Relaxed structures from a DFT study of a kink in the A step (close-packed, with a square microfacet) on the (111) surface of Ir (Fm-3m); unreconstructed, from the vicinal (659) surface with kinks 9.5 Å apart and terraces 8.9 Å wide

They can include metastable forms, forms that only their symmetry keeps from distorting, and reference structures, such as a clean host or a free molecule. Many lattices were held, and may come from another functional.

A slab (75 Ir atoms), relaxed in PBEsol:
75
Lattice="9.7784 0 0 0.7522 8.9633 0 0 0 23.9" pbc="T T F"
Ir 1.829 3.685 6.161
Ir 9.047 4.299 6.309
Ir 6.44 4.897 6.459
Ir 3.754 5.465 6.596
Ir 1.124 6.111 6.741
Ir 8.264 6.725 6.89
Ir 5.637 7.317 7.031
Ir 3.013 7.953 7.19
Ir 10.154 8.589 7.349
Ir 6.789 0.257 7.502
Ir 4.172 0.854 7.639
Ir 1.54 1.508 7.701
Ir 8.653 2.142 7.876
Ir 6.02 2.763 8.036
Ir 3.422 3.371 8.182
Ir 0.739 4.035 8.452
Ir 7.871 4.656 8.619
Ir 5.253 5.287 8.757
Ir 2.627 5.947 8.946
Ir 9.766 6.593 9.111
Ir 7.135 7.219 9.258
Ir 4.505 7.841 9.401
Ir 1.874 8.482 9.551
Ir 8.274 0.14 9.713
Ir 5.644 0.769 9.858
Ir 3.006 1.398 9.993
Ir 0.377 2.023 10.152
Ir 7.522 2.649 10.317
Ir 4.885 3.281 10.474
Ir 2.26 3.907 10.636
Ir 9.39 4.547 10.82
Ir 6.754 5.183 10.998
Ir 4.127 5.811 11.157
Ir 1.5 6.434 11.33
Ir 8.641 7.068 11.5
Ir 6.01 7.698 11.653
Ir 3.383 8.328 11.797
Ir 0 0 11.95
Ir 7.147 0.635 12.103
Ir 4.52 1.265 12.247
Ir 1.89 1.896 12.4
Ir 9.03 2.529 12.57
Ir 6.404 3.152 12.743
Ir 3.776 3.78 12.902
Ir 1.14 4.416 13.08
Ir 8.27 5.056 13.264
Ir 5.645 5.682 13.426
Ir 3.009 6.315 13.583
Ir 10.154 6.94 13.748
Ir 7.525 7.565 13.907
Ir 4.887 8.194 14.042
Ir 2.256 8.823 14.187
Ir 8.657 0.481 14.349
Ir 6.026 1.122 14.499
Ir 3.396 1.745 14.642
Ir 0.764 2.371 14.789
Ir 7.904 3.016 14.954
Ir 5.278 3.676 15.143
Ir 2.659 4.308 15.281
Ir 9.792 4.928 15.448
Ir 7.109 5.592 15.718
Ir 4.511 6.201 15.864
Ir 1.878 6.822 16.024
Ir 8.99 7.455 16.199
Ir 6.358 8.109 16.261
Ir 3.742 8.706 16.398
Ir 0.377 0.375 16.551
Ir 7.518 1.011 16.71
Ir 4.893 1.646 16.869
Ir 2.267 2.238 17.01
Ir 9.406 2.853 17.159
Ir 6.777 3.499 17.304
Ir 4.09 4.066 17.441
Ir 1.484 4.664 17.591
Ir 8.701 5.279 17.739

A slab (57 Ir atoms), relaxed in PBEsol:
57
Lattice="9.7784 0 0 0.7522 8.9633 0 0 0 21" pbc="T T F"
Ir 6.711 0.386 6.17
Ir 4.157 1.007 6.314
Ir 1.554 1.606 6.461
Ir 8.648 2.17 6.593
Ir 6.009 2.823 6.734
Ir 3.374 3.438 6.885
Ir 0.75 4.035 7.018
Ir 7.899 4.665 7.173
Ir 5.269 5.311 7.333
Ir 2.651 5.939 7.497
Ir 9.813 6.539 7.634
Ir 7.176 7.188 7.691
Ir 4.506 7.822 7.896
Ir 1.871 8.443 8.052
Ir 8.306 0.097 8.2
Ir 5.636 0.755 8.46
Ir 2.986 1.38 8.625
Ir 0.371 2.005 8.762
Ir 7.526 2.663 8.938
Ir 4.885 3.31 9.102
Ir 2.254 3.938 9.25
Ir 9.406 4.561 9.382
Ir 6.775 5.202 9.533
Ir 4.142 5.829 9.704
Ir 1.503 6.45 9.863
Ir 8.649 7.079 9.995
Ir 6.021 7.707 10.172
Ir 3.381 8.338 10.338
Ir 0 0 10.5
Ir 7.149 0.625 10.662
Ir 4.51 1.256 10.828
Ir 1.881 1.884 11.005
Ir 9.027 2.513 11.137
Ir 6.389 3.134 11.296
Ir 3.756 3.761 11.467
Ir 1.125 4.402 11.618
Ir 8.276 5.026 11.75
Ir 5.646 5.653 11.898
Ir 3.004 6.3 12.062
Ir 10.159 6.958 12.238
Ir 7.545 7.583 12.375
Ir 4.895 8.209 12.54
Ir 2.225 8.867 12.8
Ir 8.659 0.52 12.948
Ir 6.025 1.141 13.104
Ir 3.355 1.776 13.309
Ir 0.717 2.424 13.366
Ir 7.879 3.025 13.503
Ir 5.262 3.653 13.667
Ir 2.631 4.299 13.827
Ir 9.781 4.929 13.982
Ir 7.157 5.525 14.115
Ir 4.522 6.14 14.266
Ir 1.883 6.793 14.407
Ir 8.977 7.357 14.539
Ir 6.374 7.957 14.686
Ir 3.819 8.577 14.83
